DFT results

| Crystal | System | Method | Remark | NQCC C_Q for Ga-71 [MHz] | Quadrupole asymmetry parameter η |
|---|---|---|---|---|---|
| amorphous InGaZnO4 (cooled at 3 K/ps) | Ga atom (bonded to 5 O; to 4 O without the defect; 3.33 Å from the defect) at an O vacancy holding one H (charge +1; as H on metal; the missing O was bonded to 2 In and 1 Zn; nearest metals Zn at 1.8 Å, In at 2.1 Å, In at 2.1 Å, Ga at 3.3 Å and Zn at 3.5 Å) | r²SCAN | such values missed their lab check; a learned potential made the glass | -12.3 | 0.47 |